Simulation summary

r2SCAN run on polar orthorhombic (Pca21) ZrO2 with N on 3.12% of the anion sites and compensating vacancies on 1.56% of the O sites, (111) film at -2% biaxial strain, Zr32O61N2 cell, single domain, axis 1 the long one and 3 along the polarization as counted from fluorite (remark: not checked against measurements) finished: second-order elastic constant C44 = 82 GPa, second-order elastic constant C55 = 82 GPa, second-order elastic constant C66 = 117 GPa
r2SCAN run on polar orthorhombic ZrO2 (space group 29) with cation-site Gd at 6.25% and compensating O vacancies on 1.56% of the O sublattice, single-domain (001) epitaxial film at -3% in-plane biaxial strain, single Zr30Gd2O63 SQS, 1 ∥ long axis, 3 ∥ polarization defined relative to the fluorite phase (remark: not checked against measurements) finished: second-order elastic constant C44 = 69 GPa, second-order elastic constant C55 = 82 GPa, second-order elastic constant C66 = 127 GPa
r2SCAN run on polar orthorhombic (Pca21) HfO2 with Gd on 6.25% of the cation sites and compensating vacancies on 1.56% of the O sites, (111) film at -2% biaxial strain, one quasi-random Hf30Gd2O63 cell, single domain, axis 1 the long one and 3 along the polarization as counted from fluorite (remark: not checked against measurements) finished: second-order elastic constant C44 = 92 GPa, second-order elastic constant C55 = 87 GPa, second-order elastic constant C66 = 127 GPa
PBEsol run on polar orthorhombic HfO2 with Ti substituting for 12.5% of the cations, single-domain (001) epitaxial film at +2% in-plane biaxial strain, single Hf28Ti4O64 SQS, 1 ∥ long axis, 3 ∥ polarization defined relative to the fluorite phase (remark: not checked against measurements) finished: second-order elastic constant C44 = 78 GPa, second-order elastic constant C55 = 38 GPa, second-order elastic constant C66 = 93 GPa
PBEsol run on polar orthorhombic (Pca21) Hf0.5Zr0.5O2 with Si on 3.12% of the cation sites, stress-free, one quasi-random Zr16Hf15SiO64 cell, single domain, axis 1 the long one and 3 along the polarization as counted from fluorite (remark: not checked against measurements) finished: second-order elastic constant C44 = 84 GPa, second-order elastic constant C55 = 87 GPa, second-order elastic constant C66 = 121 GPa
PBEsol run on Hf0.5Zr0.5O2 in the polar orthorhombic Pca2_1 phase, single-domain (101) epitaxial film at -1% in-plane biaxial strain, single Hf16Zr16O64 SQS, 1 ∥ long axis, 3 ∥ polarization defined relative to the fluorite phase (remark: not checked against measurements) finished: second-order elastic constant C44 = 90 GPa, second-order elastic constant C55 = 94 GPa, second-order elastic constant C66 = 134 GPa
r2SCAN+rVV10 run on polar orthorhombic ZrO2 with Ti substituting for 9.38% of the cations, mechanically free, single Zr29Ti3O64 SQS, monodomain, long axis as 1, polarization as 3, sign of P taken from the fluorite reference (remark: not checked against measurements) finished: second-order elastic constant C44 = 79 GPa, second-order elastic constant C55 = 70 GPa, second-order elastic constant C66 = 113 GPa
r2SCAN run on polar orthorhombic (Pca21) ZrO2 with Ca on 3.12% of the cation sites, compensating vacancies on 1.56% of the O sites and uncompensated vacancies on 3.12% of the O sites, stress-free, one quasi-random Zr31CaO61 cell, single domain, axis 1 the long one and 3 along the polarization as counted from fluorite (remark: not checked against measurements) finished: second-order elastic constant C44 = 78 GPa, second-order elastic constant C55 = 71 GPa, second-order elastic constant C66 = 103 GPa
PBEsol run on polar orthorhombic Hf0.5Zr0.5O2 with Ge substituting for 6.25% of the cations, single-domain (111) epitaxial film at +1% in-plane biaxial strain, single Hf15Zr15Ge2O64 SQS, 1 ∥ long axis, 3 ∥ polarization defined relative to the fluorite phase (remark: not checked against measurements) finished: second-order elastic constant C44 = 79 GPa, second-order elastic constant C55 = 55 GPa, second-order elastic constant C66 = 98 GPa
HSE06 run on polar orthorhombic Hf0.5Zr0.5O2 (space group 29) with cation-site Yb at 6.25% and compensating O vacancies on 1.56% of the O sublattice, mechanically free, single Hf15Zr15Yb2O63 SQS, monodomain, long axis as 1, polarization as 3, sign of P taken from the fluorite reference (remark: not checked against measurements) finished: second-order elastic constant C44 = 88 GPa, second-order elastic constant C55 = 77 GPa, second-order elastic constant C66 = 115 GPa
HSE06 run on polar orthorhombic Hf0.75Zr0.25O2 (space group 29) with cation-site Sc at 6.25% and compensating O vacancies on 1.56% of the O sublattice, mechanically free, single Hf23Zr7Sc2O63 SQS, monodomain, long axis as 1, polarization as 3, sign of P taken from the fluorite reference (remark: not checked against measurements) finished: second-order elastic constant C44 = 90 GPa, second-order elastic constant C55 = 82 GPa, second-order elastic constant C66 = 121 GPa
PBEsol run on polar orthorhombic Hf0.5Zr0.5O2 (space group 29) with cation-site Sc at 6.25% and compensating O vacancies on 1.56% of the O sublattice, single-domain (001) epitaxial film at -2% in-plane biaxial strain, single Hf15Zr15Sc2O63 SQS, 1 ∥ long axis, 3 ∥ polarization defined relative to the fluorite phase (remark: not checked against measurements) finished: second-order elastic constant C44 = 82 GPa, second-order elastic constant C55 = 91 GPa, second-order elastic constant C66 = 131 GPa
PBEsol run on polar orthorhombic HfO2 (space group 29) with cation-site La at 12.5% and compensating O vacancies on 3.12% of the O sublattice, single-domain (111) epitaxial film at 0% in-plane biaxial strain, single Hf28La4O62 SQS, 1 ∥ long axis, 3 ∥ polarization defined relative to the fluorite phase (remark: not checked against measurements) finished: second-order elastic constant C44 = 71 GPa, second-order elastic constant C55 = 59 GPa, second-order elastic constant C66 = 83 GPa
r2SCAN+rVV10 run on polar orthorhombic ZrO2 (space group 29) with cation-site La at 6.25% and compensating O vacancies on 1.56% of the O sublattice, single-domain (111) epitaxial film at +1% in-plane biaxial strain, single Zr30La2O63 SQS, 1 ∥ long axis, 3 ∥ polarization defined relative to the fluorite phase (remark: not checked against measurements) finished: second-order elastic constant C44 = 78 GPa, second-order elastic constant C55 = 69 GPa, second-order elastic constant C66 = 99 GPa
PBEsol run on polar Pca2₁ phase of ZrO2 with 3.12 cat.% Mg and 3.12 cat.% Mo, mechanically free, single Zr30MgMoO64 SQS, monodomain, long axis as 1, polarization as 3, sign of P taken from the fluorite reference (remark: not checked against measurements) finished: second-order elastic constant C44 = 77 GPa, second-order elastic constant C55 = 77 GPa, second-order elastic constant C66 = 112 GPa
r2SCAN+rVV10 run on polar orthorhombic ZrO2 (space group 29) with cation-site Sr at 3.12% and compensating O vacancies on 1.56% of the O sublattice, single-domain (111) epitaxial film at +3% in-plane biaxial strain, single Zr31SrO63 SQS, 1 ∥ long axis, 3 ∥ polarization defined relative to the fluorite phase (remark: not checked against measurements) finished: second-order elastic constant C44 = 59 GPa, second-order elastic constant C55 = 26 GPa, second-order elastic constant C66 = 62 GPa
LDA run on polar orthorhombic HfO2 (space group 29) with cation-site Ca at 3.12% and compensating O vacancies on 1.56% of the O sublattice, single-domain (001) epitaxial film at -2% in-plane biaxial strain, single Hf31CaO63 SQS, 1 ∥ long axis, 3 ∥ polarization defined relative to the fluorite phase (remark: not checked against measurements) finished: second-order elastic constant C44 = 94 GPa, second-order elastic constant C55 = 101 GPa, second-order elastic constant C66 = 144 GPa
r2SCAN+rVV10 run on polar orthorhombic Hf0.5Zr0.5O2 (space group 29) with cation-site La at 12.5% and compensating O vacancies on 3.12% of the O sublattice, single-domain (001) epitaxial film at +2% in-plane biaxial strain, single Hf14Zr14La4O62 SQS, 1 ∥ long axis, 3 ∥ polarization defined relative to the fluorite phase (remark: not checked against measurements; the polar phase is strongly distorted) finished: second-order elastic constant C44 = 68 GPa, second-order elastic constant C55 = 43 GPa, second-order elastic constant C66 = 63 GPa
r2SCAN+rVV10 run on polar orthorhombic (Pca21) Hf0.5Zr0.5O2 with Sr on 3.12% of the cation sites and compensating vacancies on 1.56% of the O sites, (111) film at -3% biaxial strain, one quasi-random Zr16Hf15SrO63 cell, single domain, axis 1 the long one and 3 along the polarization as counted from fluorite (remark: not checked against measurements) finished: second-order elastic constant C44 = 92 GPa, second-order elastic constant C55 = 97 GPa, second-order elastic constant C66 = 129 GPa
r2SCAN+rVV10 run on polar orthorhombic HfO2 (space group 29) with cation-site Be at 3.12% and compensating O vacancies on 1.56% of the O sublattice, single-domain (001) epitaxial film at -2% in-plane biaxial strain, single Hf31BeO63 SQS, 1 ∥ long axis, 3 ∥ polarization defined relative to the fluorite phase (remark: not checked against measurements) finished: second-order elastic constant C44 = 96 GPa, second-order elastic constant C55 = 101 GPa, second-order elastic constant C66 = 145 GPa
r2SCAN run on polar orthorhombic ZrO2 (space group 29) with cation-site Gd at 12.5% and compensating O vacancies on 3.12% of the O sublattice, single-domain (111) epitaxial film at 0% in-plane biaxial strain, single Zr28Gd4O62 SQS, 1 ∥ long axis, 3 ∥ polarization defined relative to the fluorite phase (remark: not checked against measurements; a more distorted form of the stress-free polar phase is lower) finished: second-order elastic constant C44 = 68 GPa, second-order elastic constant C55 = 62 GPa, second-order elastic constant C66 = 93 GPa
LDA run on Sc-substituted polar orthorhombic ZrO2 with Sc on 6.25% of cation sites, having compensating vacancies on 1.56% and uncompensated vacancies on 1.56% of its O sites, mechanically free, single Zr30Sc2O62 SQS, monodomain, long axis as 1, polarization as 3, sign of P taken from the fluorite reference (remark: not checked against measurements) finished: second-order elastic constant C44 = 77 GPa, second-order elastic constant C55 = 85 GPa, second-order elastic constant C66 = 113 GPa
r2SCAN+rVV10 run on polar Pca2₁ phase of Hf0.5Zr0.5O2 with 6.25 cat.% Sc and 3.12 cat.% W, mechanically free, single Zr15Hf14Sc2WO64 SQS, monodomain, long axis as 1, polarization as 3, sign of P taken from the fluorite reference (remark: not checked against measurements) finished: second-order elastic constant C44 = 91 GPa, second-order elastic constant C55 = 90 GPa, second-order elastic constant C66 = 129 GPa
r2SCAN run on polar orthorhombic HfO2 (space group 29) with cation-site Mg at 3.12% and compensating O vacancies on 1.56% of the O sublattice, single-domain (001) epitaxial film at -1% in-plane biaxial strain, single Hf31MgO63 SQS, 1 ∥ long axis, 3 ∥ polarization defined relative to the fluorite phase (remark: not checked against measurements) finished: second-order elastic constant C44 = 92 GPa, second-order elastic constant C55 = 92 GPa, second-order elastic constant C66 = 135 GPa